Simulation summary

compound	case	theory	remark	result
hydroxylated monoclinic ZrO2 (-111) surface with a bridging OH density of 4.5 nm⁻²	reaction O-H* + MoO2Cl2 → O-MoO2Cl* + HCl at a full inhibitor layer of butanal (bound by butanal + H* → C4H9O*; 3.0 per nm²), 1.33 nm² of surface per supercell	HSE06-D3(BJ)//r²SCAN+rVV10	not checked against measurements; other bonds change too	net reaction energy with reactants and products at infinite separation -0.99 eV
otherwise bare Si(001)-(2×1)	reaction GeH3* → GeH2* + H* (decomposition of an adsorbed fragment; the group's H moves to a surface Si atom that is bonded to its site, and its Ge atom bonds to a surface Si atom that is bonded to its site) at neighbouring atoms of two dimers in one row (Si-GeH3 and Si-H), slab model with a 2.36 nm² lateral cell	RPBE//r²SCAN+rVV10	not checked against measurements	reaction energy for forming the product at the most favorable site found -0.95 eV
reaction Co(CH3C(O)CHC(CH2)O)(acac)2* → Co(acac)2* + CH3C(O)CHC(CH2)O* on Al/Co-terminated CoAl(110)	acac: acetylacetonate	RPBE//rev-vdW-DF2	this method puts whole depositions too far uphill; close to its periodic image, so may depend on the cell's size	reaction energy relative to isolated adsorbed species, without coadsorbate interactions -1.05 eV
H atom transfer from adsorbed SiHI2 to the Si-terminated TaSi2(10-12) surface, leaving SiI2*	-	RPBE//rev-vdW-DF2	not checked against measurements	reaction energy relative to isolated adsorbed species, without coadsorbate interactions -0.12 eV
reaction cyclo[C(CHCH)CCCHCH]* → cyclo[C(CH)CCCHCH]* + CH* on Si-terminated NiSi2(111)	-	r²SCAN+rVV10//rev-vdW-DF2	not checked against measurements	reaction energy relative to isolated adsorbed species, without coadsorbate interactions 1.50 eV
Mo(110), with half a layer of O in threefold hollows (2×1)	reaction H2 → H* + H* (on the surface's metal atoms), 1.12 nm² cell	r²SCAN+rVV10	not checked against measurements	reaction energy from the separated reactants to the adsorbed products -0.94 eV
AlN(0001), with NH2 on three in four of the top Al atoms and NH3 on the rest	reaction Ru(chd)(CO)3 → Ru(chd)(CO)2* + CO (Ru(chd)(CO)3 = tricarbonyl(1,3-cyclohexadiene)ruthenium), 1.00 nm² cell	optB88-vdW//r²SCAN+rVV10	not checked against measurements; the polar slab has an unscreened field	reaction energy from the separated reactants to the adsorbed products 1.24 eV; net reaction energy with reactants and products at infinite separation 1.50 eV; E_des of the gaseous product 0.25 eV
H atom transfer from adsorbed SiHF to the Si-terminated Mo3Si(110) surface, leaving SiF*	-	r²SCAN+rVV10//rev-vdW-DF2	not checked against measurements	reaction energy relative to isolated adsorbed species, without coadsorbate interactions 0.26 eV
reaction NbCp(CO)* → Nb(Cp)* + CO* on Si-terminated NbSi2(10-12)	-	RPBE//rev-vdW-DF2	this method puts whole depositions too far uphill; the surface itself rearranges	reaction energy relative to isolated adsorbed species, without coadsorbate interactions -0.82 eV
amorphous SiO2 with 4.1 OH/nm²	reaction [C6H4N3]* + Ru(EtCp)2 → EtCp* + [C6H4N3]Ru(EtCp) (Ru(EtCp)2 = bis(ethylcyclopentadienyl)ruthenium) at a full inhibitor layer of benzotriazole (bound by benzotriazole + OH* → C6H4N3* + H2O; 2.1 per nm²), 1.45 nm² of surface per supercell	rev-vdW-DF2//r²SCAN+rVV10	not checked against measurements; one patch of a glass that a learned potential made; the slab has a lower form	net reaction energy with reactants and products at infinite separation 2.69 eV
amorphous Al2O3 with 7.2 OH/nm²	reaction MoF6 → MoF5* + F* at a full inhibitor layer of ethanol (bound by EtOH + OH* → C2H5O* + H2O; 5.4 per nm²), less one molecule per cell,, 1.11 nm² of surface per supercell	r²SCAN+rVV10	not checked against measurements; one patch of a glass that a learned potential made; other bonds change too; the slab has a lower form	reaction energy from the separated reactants to the adsorbed products -1.03 eV
bond-breaking step that turns adsorbed HN(CH3)2 into adsorbed N(CH3)2 plus hydrogen adatom on Co/Si-terminated CoSi(100)	-	rev-vdW-DF2	not checked against measurements	reaction energy relative to isolated adsorbed species, without coadsorbate interactions 0.12 eV
splitting of chemisorbed SiCl2F into adsorbed SiCl2 and a fluorine adatom on Si-terminated C54-type TiSi2(111)	-	RPBE//rev-vdW-DF2	not checked against measurements	reaction energy relative to isolated adsorbed species, without coadsorbate interactions 0.20 eV
the reaction SiFI3* → SiFI2* + I* on Si-terminated hexagonal MoSi2(10-11)	-	rev-vdW-DF2	not checked against measurements; an adsorbate has partly split; the surface itself rearranges	reaction energy relative to isolated adsorbed species, without coadsorbate interactions -1.45 eV
surface-fluorinated monoclinic HfO2(-111) (F coverage: 18.3 atoms/nm²)	ligand transfer F* + AlCl(CH3)2 → CH3* + AlFCl(CH3), which hands CH3 to a top Hf atom (originally bonded to 5 F and 3 O; already with 2 CH3 in place of as many F), periodic surface cell, 1.31 nm² in area	RPBE//r²SCAN+rVV10	not checked against measurements; a surface atom is also pulled from its site; the starting surface has a lower form; the surface is metastable, as it has a lower form	reaction energy ΔE = E(separated products) − E(separated reactants) -0.23 eV; ΔE from separated reactants to adsorbed products, prior to desorption -0.94 eV; desorption energy of the volatile product 0.71 eV
the reaction Si2H6* → SiH3SiH2* + H* on Ir(111) precovered with 3.1 acac per nm²	1.61 nm² cell, acac: acetylacetonate	RPBE//rev-vdW-DF2	not checked against measurements; it may split as it lands; the layer rearranges into a lower form than its reference; the layer rearranges into a higher form than its reference, and a lower one may exist; the layer has a lower arrangement that the search missed; the search may have missed a lower arrangement of the layer	reaction energy relative to isolated adsorbed species, without coadsorbate interactions 0.01 eV
amorphous MoO3 with 4.1 × 10¹⁴ OH/cm² (model of Mo native oxide)	reaction [C4H9S]* + MoCl5 → Cl* + [C4H9S]MoCl4 at a full inhibitor layer of butanethiol (bound by BuSH + OH* → C4H9S* + H2O; 4.1 per nm²), less one molecule per cell,, 1.46 nm² of surface per supercell	r²SCAN+rVV10	not checked against measurements; a structure isn't fully relaxed; one patch of a glass that a learned potential made; other bonds change too	reaction energy from the separated reactants to the adsorbed products -0.43 eV
*SiBr3I → *SiBr2I + *Br on t-WSi2(112) (tetragonal phase, Si-terminated)	-	r²SCAN+rVV10//rev-vdW-DF2	not checked against measurements; an adsorbate has partly split	reaction energy relative to isolated adsorbed species, without coadsorbate interactions -1.50 eV
O loss from CH3C(O)2CHC(CH3)O* to give acac* + O* on Rh(111)	acac: acetylacetonate	rev-vdW-DF2	not checked against measurements	reaction energy relative to isolated adsorbed species, without coadsorbate interactions -0.90 eV
reaction RuCp(CO)* → Ru(Cp)* + CO* on Ru(10-15)	-	optB88-vdW//rev-vdW-DF2	this method puts whole depositions too far uphill	reaction energy relative to isolated adsorbed species, without coadsorbate interactions -0.11 eV
a-Si3N4 with 4.3 NH2/nm² and 4.3 NH/nm²	reaction [C5H7O2]* + Ru(cymene)(chd) → [C5H7O2]Ru(cymene)* + chd (Ru(cymene)(chd) = (1,3-cyclohexadiene)(p-cymene)ruthenium) at a full inhibitor layer of acetylacetone (enol) (bound by Hacac + NH2* → C5H7O2* + NH3; 3.4 per nm²), 1.16 nm² of surface per supercell	rev-vdW-DF2//r²SCAN+rVV10	not checked against measurements; its edge-sharing tetrahedra may be unusually reactive; one patch of a glass that a learned potential made; the slab has a lower form	net reaction energy with reactants and products at infinite separation 2.15 eV
reaction Co(EtCp)2* + O* → Co(cyclo[C(CHCH3)CHCHCHCH])(EtCp)* + OH* on Co(0001)	-	optB88-vdW//rev-vdW-DF2	this method puts whole depositions too far uphill	reaction energy relative to isolated adsorbed species, without coadsorbate interactions -0.19 eV
the reaction AlHI2* → AlHI* + I* on Al-terminated Al3Ti(110)	-	RPBE//rev-vdW-DF2	this method puts whole depositions too far uphill	reaction energy relative to isolated adsorbed species, without coadsorbate interactions 0.16 eV
W(CH3)2(a) → W(CH3)(a) + CH3(a) on the tungsten (110) surface	-	r²SCAN+rVV10//rev-vdW-DF2	this method puts whole depositions too far uphill	reaction energy relative to isolated adsorbed species, without coadsorbate interactions 0.23 eV